Computed values

Q: What does LAK give for Ga4Sb3N (#215)?
A: The calculated band gap is 0.00 eV.

Task: estimate the GW (G0W0@PBE) result for cubic perovskite KNbO3.
Answer: calculated band gap 2.50 eV